compound; symmetry; system; theory; defect formation enthalpy ΔH_f [eV]
ScLiNa₂Cl₆; R3, no. 146; neutral chlorine vacancy (VCl) (site 2 of 2), 40-atom simulation cell, with respect to the elemental phases; DFT (r2SCAN); 4.39